Calculated properties

According to DD-RSH-CAM, Ta on the Zn site (Ta_{Zn}) in cubic ordered ZnSe0.25S0.75 [P-43m, No. 215] (atomically ordered alloy) has a r_min(Ta–S), charge state q = 0 of 2.34 Å, a displacement of Ta from the lattice site in charge state 0 of 0.43 Å, a r_min(Ta–S), charge state q = -1 of 2.42 Å and a displacement of Ta from the lattice site in charge state -1 of 0.36 Å.